Calculated properties

FeAl6 (Cmcm), Sb substitutional on Fe, 1 in every 4 substituted
functional: DFT-PBEsol
near-Fermi-level density of states (DOS, window half-width ≈ 0.4 eV): 0.425 states/eV per atom

Cs2CaI4 (I4/mmm), (100) surface plane, film 15.1 angstroms in thickness
functional: DFT-PBEsol
ionisation energy: 5.46 eV

Ca2Ni4CuGe3 (P-4m2), neutral vacancy on the Ni sublattice (site 1 of 3), 30-atom supercell, elemental reference states
functional: MACE-MPA-0 (machine-learned potential)
E_form: 1.03 eV

Zr2NiZn3, film with its surfaces parallel to the (10-10) planes, approximately 9 Å thick, indexed in the unit cell of the ordered structure
functional: DFT-PBEsol
near-Fermi-level density of states (DOS, window half-width ≈ 0.2 eV): 0.930 states/eV per atom
spin polarisation near the Fermi level: 1.65 %
maximum local spin moment: 0.381 μB

1T-ZrTe2 (P-3m1), Ta substituting for Zr, 1 in 9
functional: HSE06+D3(BJ)
near-Fermi-level density of states (DOS, window half-width ≈ 0.4 eV): 0.234 states/eV per atom

La2PTe (Pmmn)
functional: PET-OMAD-S (machine-learned potential)
isotropic shear modulus μ (Hill approximation): 25.94 GPa
E_Hill: 68.43 GPa
highest Gamma-point phonon wavenumber of the calculated cell: 242.7 cm^-1
Voigt-Reuss-Hill Poisson ratio ν_VRH: 0.319
longitudinal sound velocity vl (polycrystalline): 4.006 km/s
polycrystalline transverse sound velocity: 2.066 km/s

AgCoCl3, neutral vacancy on the Co sublattice in a sheet, 20-atom host supercell
functional: HSEsol
remark: not the ground state; doubtful
CBM depth below vacuum: 7.14 eV

Mg3HgS4 (Cmmm), neutral antisite Hg on the S sublattice (next to 2 Hg and 4 Mg), 32-atom host supercell
functional: DFT-HSE06
calculated largest gap near EF: 1.107 eV
calculated HOMO-LUMO energy gap ΔEHL: 0.185 eV

Hf3Ta2S3Se7 (P3m1), I substitutional on Se (site 4 of 7), 1 in every 21 substituted
functional: rVV10
near-Fermi-level density of states (DOS, window half-width ≈ 0.4 eV): 0.386 states/eV per atom

TiPt2S2Se4 (P-3m1), neutral antisite Se on the S sublattice, 36-atom host supercell
functional: GFN1-xTB (tight binding)
remark: doubtful: it relaxed to a cell whose proportions differ from the given one's by over 8%
near-Fermi-level density of states (DOS, window half-width ≈ 0.4 eV): 1.010 states/eV per atom

V3CrRh20 (Fmm2)
functional: DFT-HSE06
average volume per atom: 13.2 Å^3/atom

Hf3WC4 (C2/m)
functional: r2SCAN+SOC
near-Fermi-level density of states (DOS, window half-width ≈ 0.2 eV): 0.281 states/eV per atom

La2Pt5Zn5 (Pmmm), neutral vacancy on the Pt sublattice (next to 4 Pt and 4 Zn), 24-atom supercell, elemental reference states
functional: r2SCAN+SOC
E_form: 1.84 eV

AgCo4MnTe8 (F-43m)
functional: MACE-MPA-0 (machine-learned potential)
enthalpy of formation: -0.16 eV per atom

LuCuO2 (R-3m), (11-20) surface plane, film 5.1 angstroms in thickness
functional: r2SCAN+rVV10
CBM depth below vacuum: 2.07 eV

Ba4Mg3Cd (Im-3m)
functional: DFT-r2SCAN
enthalpy of formation: -0.12 eV per atom

Ag2SnTiS4 (Pmn21), (010) surface, 13.1 Å film
functional: DFT-PBEsol
E_surf: 0.18 J/m^2

Nb4VMn5 (P4/mmm)
functional: DFT-HSE06
near-Fermi-level density of states (DOS, window half-width ≈ 0.2 eV): 0.215 states/eV per atom

Au4In2SnSb (I4/mmm), Bi substitutional on Sn, 1 in every 4 substituted
functional: SOGGA
remark: doubtful: it includes the strain energy of another functional's geometry
ΔE_sub: 0.38 eV

MgSc3N (P1), O substitutional on N (site 2 of 2), 1 in every 6 substituted
functional: DFT (LDA)
remark: doubtful: it includes the strain energy of another functional's geometry
ΔE_sub: -2.07 eV

YCo2Ge2 (I4/mmm), (100) surface plane, film 5.8 angstroms in thickness
functional: DFT-HSE06
work function φ: 4.02 eV

La3Pt2CuIn3 (P31m), Gd substitutional on La, 1 in every 9 substituted
functional: DFT-PBEsol
ΔE_sub: -0.06 eV

CuZnCdInS4 (I-4)
functional: DFT-HSE06
CBM effective mass: 0.17 m₀

BaNiGe2 (R-3m), (11-20) surface plane, film 14.2 angstroms in thickness
functional: BEEF-vdW
work function φ: 3.31 eV